compound; symmetry; functional; N(E) within ~0.4 eV of EF [states/eV per atom]
Zr2TiPtSi4; Pm, monoclinic; PBE; 0.548